Computed values

We ran DD-PBE0 on HSE06 geometries on Pd_Si in 4H-SiC (P6_3mc) (4H polytype, charge -1, spin 3/2, on the hexagonal site of Si, about C3v symmetry, nucleus: C with 4 Si at 1.88 to 1.89 Å, 4.77 Å from the atom with the most spin, mean of 3 alike) and found that its carbon-13 contact hyperfine coupling is 5.35 MHz, its dipolar ¹³C hyperfine coupling constant T (A∥ = a_iso + 2T) is 0.97 MHz and its N↑ − N↓ in the atom's Voronoi cell is 0.026 electrons.
When substitutional vanadium in C (Fd-3m) (charge -1, spin 1, about Td symmetry, nucleus: C with 4 C at 1.54 Å, 3.56 Å from the atom with the most spin, mean of 6 alike) is calculated with r²SCAN on HSE06 geometries (remark: in a test radical the isotropic part was over 25% off the all-electron value), the carbon-13 contact hyperfine coupling is 0.00 MHz and the dipolar ¹³C hyperfine coupling constant T (A∥ = a_iso + 2T) is 0.45 MHz.
When C_N-Mg_Si in beta-Si3N4 (charge 0, spin 1/2, on the N site with 3 Si at a mean 1.73 Å, about C1 symmetry, nucleus: C with 1 N at 1.53 Å, 2 Si at 1.91 Å and 1 Mg at 2.27 Å, part of the defect and with the most spin) is calculated with r²SCAN on HSE06 geometries (remark: in a test radical the isotropic part was over 25% off the all-electron value), the carbon-13 contact hyperfine coupling is 146 MHz and the dipolar ¹³C hyperfine coupling constant T (A∥ = a_iso + 2T) is 69.1 MHz.